DFT results

1. B–O bond cleavage in adsorbed BO on Mo(321), leaving B* and O*: RPBE//rev-vdW-DF2 (remark: not checked against measurements) ΔE of reaction with adsorbates at infinite separation 0.09 eV
2. TiN(111), with a full layer of O in the places of the next N, and H on one O in three, reaction O-H* + MoCp2H2 → O-MoH2(C5H5)* + CpH (MoCp2H2 = bis(cyclopentadienyl)dihydridomolybdenum), 0.93 nm² cell: RPBE//r2SCAN+rVV10 (remark: not checked against measurements; the gaseous product is hardly bound there) energy of the adsorbed products relative to the separated reactants 2.42 eV
3. H/Si(100)-(2×1) at one H per dimer atom, reaction Si-H* + SiH3(NSi2H6) → Si-SiH3* + disilazane, surface cell area 1.18 nm²: optB88-vdW//r2SCAN+rVV10 (remark: not checked against measurements) energy of the adsorbed products relative to the separated reactants -0.17 eV, overall reaction energy, separated reactants to separated products 0.20 eV, desorption energy of the gaseous by-product 0.37 eV
4. α-cristobalite SiO₂(101) at a hydroxyl coverage of 4.9 nm⁻² (one OH per silanol Si), reaction O-AlMe2* + NH2 → O-AlMe(CH2)* + NH3 (hydrogen abstraction by a radical; following O-H* + AlMe3 → O-AlMe2* + CH4; the grafted Al is bonded to one O and one OH of the surface), cell area 1.63 nm²: r2SCAN+rVV10 (remark: not checked against measurements) overall reaction energy ΔE (isolated reactants → isolated products) -0.43 eV, E(adsorbed products before desorption) − E(separated reactants) -0.78 eV, desorption energy of the gas-phase product 0.35 eV
5. amorphous Al2O3 with 7.2 OH per nm², reaction Mo(C6H6)2 → Mo(C6H6)* + C6H6, 1.11 nm² cell: HSE06-D3(BJ)//r2SCAN+rVV10 (remark: not checked against measurements; a structure isn't fully relaxed; one patch of a glass that a learned potential made; other bonds change too; the slab has a lower form) overall reaction energy, separated reactants to separated products 0.70 eV
6. clean germanium (001) surface with a 2×1 reconstruction, reaction PH3(g) → PH2* + H* (dissociative adsorption; PH2 goes to the Ge atom and H to the P atom) at the two atoms of one dimer (bare Ge and bare P), 2.56 nm² supercell: rev-vdW-DF2//r2SCAN+rVV10 (remark: not checked against measurements) energy of reaction, from isolated reactants to product -1.10 eV
7. dissociation step P2* → 2P* on the Si-terminated t-MoSi₂(112) surface: r2SCAN+rVV10//rev-vdW-DF2 (remark: not checked against measurements; the surface itself rearranges) ΔE of reaction with adsorbates at infinite separation -0.27 eV
8. amorphous HfO2 with 6.7 OH per nm², reaction [C2H5S]* + Hf(NMe2)4 → NMe2* + [C2H5S]Hf(NMe2)3 (Hf(NMe2)4 = tetrakis(dimethylamido)hafnium) at a full inhibitor layer of ethanethiol (bound by EtSH + OH* → C2H5S* + H2O; 3.3 per nm²), 1.19 nm² cell: r2SCAN+rVV10 (remark: not checked against measurements; one patch of a glass that a learned potential made) overall reaction energy, separated reactants to separated products 0.17 eV
9. dissociation step *CH₃CH(C)NC(CH₃)NCH(CH)CH₃ → *CH₃CH(C)NC(CH₃)N + *CH₃CHCH on the (0001) facet of Co: optB88-vdW//rev-vdW-DF2 (remark: not checked against measurements) ΔE of reaction with adsorbates at infinite separation -0.44 eV
10. the reaction O2* → 2 O* on Al/Co-terminated CoAl(110): rev-vdW-DF2 (remark: not checked against measurements) ΔE of reaction with adsorbates at infinite separation -4.15 eV
11. dissociation step *RhH(CO)₂ → *RhH(CO) + *CO on the (111) facet of Rh: r2SCAN+rVV10//rev-vdW-DF2 (remark: this method puts whole depositions too far uphill; the slab's lower magnetic state isn't used) ΔE of reaction with adsorbates at infinite separation 0.01 eV
12. the reaction TaCp(NH)(CO)2* → TaCp(NH)(CO)* + CO* on N-terminated ε-TaN(10-11): rev-vdW-DF2 (remark: this method puts whole depositions too far uphill) ΔE of reaction with adsorbates at infinite separation -0.13 eV